compound; space group; theory; remark; result
alpha-LiSiON; -; r²SCAN; -; "modulus of rigidity (G) 90 GPa; Young's modulus E 213 GPa"
güggenite (Cu2MgO3); -; r²SCAN; -; magnetic moment per atom 0.00 Bohr magnetons per atom
InAl4Sb5; I-4; r2SCAN+rVV10; -; bulk modulus K 55 GPa
K3Ag3Sb2; R-3m; HSE; -; computed electronic band gap 1.66 eV
KTlSiSe3 (010); C2/m; r²SCAN; -; E_surf 0.13 J/m2
Na2Ca3Al2F14; I2_13; diffusion Monte Carlo on cohesion (with LDA's fixed nodes, against r2SCAN); -; DMC correction to the cohesive energy 0.01 eV atom⁻¹
CaTiGeO5; C2/c; r²SCAN; -; "theoretical density 4.13 g/cm3; energy above the convex hull of competing phases -16 meV/atom; energy of cohesion 5.97 eV atom⁻¹"
Cd5TeSe4; P3m1; r²SCAN; -; magnetic moment per atom 0.00 Bohr magnetons per atom
MgTe2O5; Pbcn; diffusion Monte Carlo on cohesion (with LDA's fixed nodes); -; diffusion Monte Carlo cohesive energy 3.98 eV atom⁻¹
LiHo3GeS7 (10-11); P6_3; r²SCAN; may be polar; E_surf 0.83 J/m2
Fe9Ga7O24; P1; r²SCAN; -; "largest site-resolved magnetic moment 3.82 Bohr magnetons; Js 0.00 T; magnetic energy difference ΔE = E_other − EFM (lowest-energy other order) -215 meV per magnetic atom"
Tc3Pd; P6_3/mmc; r²SCAN; -; magnetic moment per atom 0.00 Bohr magnetons per atom